Calculated properties

WPb2 (P6222), -1% biaxial strain in the (0001) plane / GGA-PBE / density of states within about 0.2 eV of the Fermi level: 0.519 states/eV per atom